Q: What does DFT-HSE06 give for MgCdZn3Se5 (Imm2)?
A: The mean atomic volume is 24.8 Å³ per atom.